## Ti5Si3 [#193], off-center substitutional O at the Si site
r2SCAN meta-GGA results
relaxation volume (192-site supercell): -3.2 Å³
distance from the defect atom to the nearest Ti atom: 1.96 Å
displacement of the O defect atom from the center of its site: 1.06 Å

## free-standing hexagonal BN monolayer with one N atom replaced by Au
HSE06 hybrid DFT results
most stable charge with Fermi level in mid gap: 0.00 e
highest stable charge: 1 e
lowest stable charge: -1 e

## Ca3TlN [Pm-3m], r2SCAN structure
PBEsol + Boltzmann transport with a constant mean free path results
remark: not checked against measurements
transverse orbital magnetoresistance Δρ/ρ (averaged over three axes, with field times mean free path at 100 T nm): 0.90 %
transverse orbital magnetoresistance Δρ/ρ (averaged over three axes, with field times mean free path at 1000 T nm): 25 %
longitudinal orbital magnetoresistance Δρ/ρ (averaged over three axes, with field times mean free path at 100 T nm): 0.057 %
longitudinal orbital magnetoresistance Δρ/ρ (averaged over three axes, with field times mean free path at 1000 T nm): 1.3 %

## the gas-phase ion-pair formation e⁻ + Nb(NtBu)(OH)2 → Nb(NtBu)(OH)⁺ + OH⁻ + e⁻
ωB97M-V//ωB97X-D3(BJ) results
remark: not checked against measurements
thermochemical threshold energy at 0 K: 9.95 eV

## InGaZnO4 in the amorphous phase, H atom (neighbours Ga at 1.68 Å (which has 4 O), In at 2.05 Å (5 O); nearest O at 2.49 and 2.50 Å) at an O vacancy holding two H (charge +1; as two H on metals; the missing O was bonded to 2 In, 1 Ga and 1 Zn; nearest metals Ga at 2.1 Å, In at 2.2 Å, Zn at 2.3 Å, In at 2.5 Å and Zn at 3.2 Å)
HSE06 on r2SCAN geometries results
remark: a learned potential made the glass; the structure isn't a minimum in HSE06; this form is never the stable one in HSE06
isotropic ¹H hyperfine coupling: 4.6 MHz
principal ¹H hyperfine value (smallest in size): 2.9 MHz
principal ¹H hyperfine value (middle in size): 3.2 MHz
principal ¹H hyperfine value (largest in size): 7.6 MHz

## (100) crystal plane of beta-phase ZrF4, as a surface, reaction Zr* + 4 F* + 2 PMe3(g) → Zr vacancy + ZrF4(PMe3)2(g) at a top Zr atom (originally bonded to 6 F), cell area 1.54 nm²
HSE06-D3(BJ)//r2SCAN+rVV10 results
remark: not checked against measurements
overall reaction energy per atom removed: 1.47 eV

## Mo(OH)Cl4* on the Si-terminated hexagonal MoSi2(10-11) surface
rev-vdW-DF2 results
remark: this method missed its lab check; the surface itself rearranges
formation energy (against Mo(s), HCl(g), H2O(g) and H2(g)): -4.05 eV

## gas-phase TS for protolytic formation of WO(HCOO)Cl3 from WOCl4 and HCOOH with release of HCl, singlet PES
ωB97X-D3(BJ) results
magnitude of the imaginary frequency: 47 cm-1
total Hirshfeld charge on the first reactant's atoms: 0.06 e

## Si(100)-(2×1), with one F on each dimer atom, etch step (*Si)2(*SiF)Si• + SF6(g) → (*Si)2(*SiF)SiF + SF5(g) (the dangling bond taking F from SF6), 1.18 nm² cell
r2SCAN+rVV10 results
Si-F distance at the transition state (a bond that the reaction forms): 2.16 Å
F-S distance at the transition state (a bond that the reaction breaks): 1.79 Å
lower bound on the transition state's imaginary frequency: 518 cm-1

## Ru at the coincidence interface of Cu(111) with Si-terminated 3C-SiC(111), one solute atom per 0.72 nm², matched at 13:9 surface cells, rotated by 13.9°, SiC strained by -1.4% and -1.4%
r2SCAN meta-GGA results
remark: not checked against measurements; an idealized interface, with no sites tried inside the SiC
segregation energy from a substitutional site in bulk Cu (negative if bound) (most stable site): -1.02 eV

## a vacancy of W in free-standing monolayer WS2 (2H) under 2% biaxial compression
HSE06 hybrid DFT results
remark: a charge is only barely stable; such values missed their lab check
transition level above valence band (+1/0): 0.00 eV
transition level below conduction band (+1/0): 2.55 eV
transition level relative to the vacuum level (+1/0): -6.03 eV

## amorphous In-Zn mixed oxide with a molar In-to-Zn ratio of 1:5, O atom (bonded to 4 Zn; 3.11 Å from the defect) at an O vacancy (charge 0; the missing O was bonded to 1 In and 3 Zn; nearest metals Zn at 1.7 Å, Zn at 1.8 Å, Zn at 2.1 Å, In at 2.2 Å and Zn at 2.9 Å)
HSE06 on r2SCAN geometries results
remark: such values missed their lab check; a learned potential made the glass; it may ionize in a larger cell
quadrupole coupling C_Q of ¹⁷O: 2.68 MHz

## amorphous In-Zn mixed oxide with a molar In-to-Zn ratio of 2:1, O atom (bonded to 3 In and 1 Zn at 2.10 to 2.23 Å), pristine, quenched model 2
HSE06 on r2SCAN geometries results
remark: such values missed their lab check; a learned potential made the glass
quadrupole coupling C_Q of ¹⁷O: 3.11 MHz

## In-Ga-Zn oxide (amorphous, 1:2:1 metal atomic ratio), O vacancy (charge +2)
r2SCAN meta-GGA results
remark: not checked against measurements; a learned potential made the glass; without the cell's charged background, about 0.2 eV higher per unit of positive charge; with the core hole its sign may differ; some sites include a lasting rearrangement of the glass
initial-state O 1s binding-energy shift (averaged over the O within 4 Å of the defect, relative to the same atoms without it, mean over 16 sites): 0.15 eV
initial-state O 1s binding-energy shift (averaged over the O within 4 Å of the defect, relative to the same atoms without it, lowest of 16 sites): -0.02 eV
initial-state O 1s binding-energy shift (averaged over the O within 4 Å of the defect, relative to the same atoms without it, highest of 16 sites): 0.35 eV

## P + Cd system (two neutral atoms in free space), lowest-energy electronic state found
scalar-relativistic r2SCAN results
highest occupied orbital energy (0.25 Å apart): -7.66 eV
highest occupied orbital energy (0.3 Å apart): -7.30 eV
highest occupied orbital energy (0.35 Å apart): -5.61 eV
highest occupied orbital energy (0.4 Å apart): -2.08 eV
highest occupied orbital energy (0.45 Å apart): -1.77 eV
highest occupied orbital energy (0.5 Å apart): -1.88 eV

## the gas-phase reaction BiH2(NH2) → BiH + NH3
ωB97M(2)//PBE0-D3(BJ) results
remark: not checked against measurements; the products need a change of spin
activation enthalpy at 298 K (one step): 155.2 kJ/mol

## gas-phase dissociation B(O)Me → BMe + O
PBE0-D3(BJ)//ωB97X-D3(BJ) results
remark: not checked against measurements
bond dissociation energy at 0 K: 9.27 eV

## product complex of the gas-phase ligand exchange TiCpCl3 + AlH3 → TiHCpCl2 + AlH2Cl, calculated as a singlet
PW6B95-D3(BJ)//ωB97X-D3(BJ) results
remark: not checked against measurements
enthalpy at 298 K relative to the separated reactants: -137.2 kJ/mol

## SiGe (F-43m) with Bi on 6.25% of the Ge sites (1.5×10²¹ cm⁻³), ordered alloy, periodic array of neutral dopants, at the undoped r2SCAN lattice
r2SCAN meta-GGA results
remark: the same calculation in HSE06 missed its lab check
change from spin-orbit coupling in the optical effective mass (undoped host with as many electrons in rigid bands): 0.0 %

## SiHCl3 adsorbate on Ni-terminated δ-Ni2Si(100) (lattice axes b < a < c)
rev-vdW-DF2 results
remark: some starts fell apart, so it may be short-lived
shortest bond from adsorbate Cl to surface Ni: 2.27 Å
shortest bond from adsorbate Si to surface Ni: 2.19 Å
shortest bond from adsorbate H to surface Ni: 1.50 Å
longest Cl-Si bond length within the adsorbate: 2.21 Å
Si-H bond length within the adsorbate: 1.90 Å

## Cu (fcc) sigma-9 (221)[1-10] symmetric tilt boundary containing P, Γ = 1/0.77 atoms/nm²
GGA-PBEsol results
remark: only its sign in r2SCAN was checked against measurements
Rice-Wang change in the work of separation per solute atom (negative if embrittling) (solute at its most stable site on either fracture surface): -0.64 eV

## gas-phase ion-pair formation e⁻ + Si(NMe2)4 → Si(NMe2)3⁺ + NMe2⁻ + e⁻
r2SCAN-D4//ωB97X-D3(BJ) results
remark: not checked against measurements
thermochemical threshold energy at 0 K: 8.42 eV

## gaseous ZnCl(StBu), name: (tert-butanethiolato)chlorozinc
binary-encounter-Bethe (BEB) theory on Hartree-Fock orbitals with an ωB97M-V threshold results
remark: not checked against measurements
electron-impact ionization rate coefficient (Maxwellian electrons, kT = 2 eV): 5e-16 m³/s
electron-impact ionization rate coefficient (Maxwellian electrons, kT = 3 eV): 3.9e-15 m³/s
electron-impact ionization rate coefficient (Maxwellian electrons, kT = 5 eV): 2.6e-14 m³/s
electron-impact ionization rate coefficient (Maxwellian electrons, kT = 10 eV): 1.3e-13 m³/s

## β-Si3N4(0001) with 6.0 OH per nm² and 6.0 NH per nm², after exchanging 2.0 OH per nm² for F, cell area 1.50 nm²
r2SCAN+rVV10 results
remark: the starting surface has a lower form
shift of the vacuum level from the unmodified surface (against the potential deep in the slab): -0.14 eV